L12 NbZn3 in Pm-3m, (110) surface by DFT (PBE) -> specific surface energy 2.02 J/m2
HfTe3 in P21/m by r2SCAN+rVV10 -> magnetic moment 0.00 μB/atom
NV (charge state −1) in diamond with a C-13 isotope fraction of 0.5% under an applied strain of (−1.5, +1.5, 0)% by PBE (216 sites) and PyCCE -> contact hyperfine parameter a for ¹³C on site C1 126 MHz, number of nuclear memory qubits per defect 0.177, Ramsey coherence time T2* 3.90 µs, T2^Hahn 1.92 ms
Ti2CBr2 in R-3m by r2SCAN+rVV10 -> barrier height for layer gliding 1.37 meV/Å²